First-principles data

- Al2O3 on As-terminated GaAs(001), As atom (bonded to 1 Al at 2.41 Å, 2 Ga at 2.51 to 2.52 Å and 1 As at 2.51 Å; 2.5 Å from the defect's centre; 1.1 Å into the GaAs from the interface) at an As dangling bond (backed by two Ga) (charge +1; 0.8 Å into the GaAs from the interface) in a stack: PBEsol ΔSCF on HSE06 geometries (remark: atoms' shifts narrowly missed their lab check; one small model of the interface) EB(As 3d, with defect) − EB(As 3d, same atom without defect) 1.24 eV, initial-state contribution to the As 3d core-level shift relative to the same atom without the defect 1.31 eV, final-state relaxation contribution to the As 3d BE shift vs. the same atom with no defect -0.07 eV
- cubic BAs (F-43m), As on B's site next to interstitial H, charge +1, atom: As with 1 H at 1.53 Å, 3 B at 2.05 Å and 1 As at 2.57 Å, bonded to the defect's own As: r2SCAN ΔSCF (remark: such values missed their lab check; one k-point can split like atoms by about 0.3 eV) As 3d binding energy shift with respect to the pristine bulk 0.21 eV, initial-state term of ΔEB(As 3d) (defective minus perfect crystal) 0.32 eV, ΔEB(As 3d) due to final-state effects (vs. the pristine host) -0.11 eV
- Al2O3/In0.5Ga0.5As(001) stack (As-terminated substrate), As atom (bonded to 1 H at 1.52 Å, 1 Ga at 2.50 Å and 1 In at 2.65 Å; bonded to the added H; 0.8 Å into the In0.5Ga0.5As from the interface) at a regular As-As bond with added 2 H (charge 0; 1.2 Å into the In0.5Ga0.5As from the interface) in a stack: HSE06 ΔSCF (remark: atoms' shifts narrowly missed their lab check; one small model of the interface; the alloy is an ordered stand-in; atoms move off their sites) As 3d binding energy shift referenced to the average in the interior of defect-free In0.5Ga0.5As 0.34 eV
- zinc-blende GaAs, zinc–arsenic defect pair (ZnGa–AsGa), charge +1, atom: As with 4 As at 2.47 to 2.49 Å, part of the defect: r2SCAN ΔSCF (remark: such values missed their lab check; one k-point can split like atoms by about 0.3 eV; less sure, as charge may have moved towards the hole) As 3d binding energy shift with respect to the pristine bulk 2.14 eV, ΔEB(As 3d) due to final-state effects (vs. the pristine host) -0.25 eV